{"compound": "NaTlZnS2", "space_group": "C2/m", "system": "on the lattice of NaTlCdS2", "method": "r²SCAN", "static dielectric constant": 13.5}